Computed values

Pd on Ag's site in AgCdBeAlS4 (Pc) was studied in the study of a defect (r2SCAN+rVV10, along one configuration coordinate), where its defect electron-phonon coupling strength (Huang-Rhys S) equals 11.0 and its room-temperature spectral width of the acceptor emission equals 0.36 eV. A C-for-N substitution in KP4N7 (Pnma) was studied in the study of a defect (r2SCAN, along one configuration coordinate), where its defect electron-phonon coupling strength (Huang-Rhys S) equals 8.3. An As-for-Se substitution in ordered BeSe0.75S0.25 (I-42m) was studied in the study of a defect (r2SCAN, along one configuration coordinate), where its defect electron-phonon coupling strength (Huang-Rhys S) equals 7.4 and its room-temperature spectral width of the acceptor emission equals 0.43 eV. A P-for-S substitution in BaCu2GeS4 (P3_121) was studied in the study of a defect (r2SCAN, along one configuration coordinate), where its defect electron-phonon coupling strength (Huang-Rhys S) equals 7.2. A P-for-S substitution in CdZn2Be2S5 (P1) was studied in the study of a defect (r2SCAN+rVV10, along one configuration coordinate), where its defect electron-phonon coupling strength (Huang-Rhys S) equals 10.0 and its room-temperature spectral width of the acceptor emission equals 0.36 eV. Within the study of a defect (r2SCAN+rVV10, along one configuration coordinate), a P-for-S substitution in C6H8O2N2S (P-1) is found to have a defect electron-phonon coupling strength (Huang-Rhys S) of 1.9 and a room-temperature spectral width of the acceptor emission of 0.51 eV. A P-for-S substitution in Li4Zn3S5 (R3m) was studied in the study of a defect (r2SCAN, along one configuration coordinate), where its defect electron-phonon coupling strength (Huang-Rhys S) equals 18.8. Within the study of a defect (r2SCAN+rVV10, along one configuration coordinate), a P-for-S substitution in wurtzite cadmium monosulfide (P6_3mc) is found to have a defect electron-phonon coupling strength (Huang-Rhys S) of 8.9 and a room-temperature spectral width of the acceptor emission of 0.27 eV. A Sn-for-Sb substitution in MgSb2O4 (P4_2/mbc) was studied in the study of a defect (r2SCAN, along one configuration coordinate), where its defect electron-phonon coupling strength (Huang-Rhys S) equals 12.8. A P-for-S substitution in LiAgSiS3 (C222_1) was studied in the study of a defect (r2SCAN+rVV10, along one configuration coordinate), where its defect electron-phonon coupling strength (Huang-Rhys S) equals 10.4. Within the study of a defect (r2SCAN, along one configuration coordinate), K on Ba's site in Ba3PtZrSe2S4 (P21/c) is found to have a defect electron-phonon coupling strength (Huang-Rhys S) of 23.0 and a room-temperature spectral width of the acceptor emission of 0.39 eV. An As-for-Se substitution in LiPb3SiSe4I3 (P6_3) was studied in the study of a defect (r2SCAN, along one configuration coordinate), where its defect electron-phonon coupling strength (Huang-Rhys S) equals 20.3.